{"formula": "Cd12Ge17B8O58", "sg": "No. 81", "case": "r²SCAN-relaxed geometry", "xc": "G0W0 and the Bethe-Salpeter equation, for the lowest exciton, which may be dark or indirect", "remark": "estimated for the indirect exciton, with the direct one at 4.38 eV", "calculated optical gap E_opt [eV]": 4.20, "experiment": "Cd12Ge17B8O58 (phase not stated): band gap = 4.27 eV (powder)"}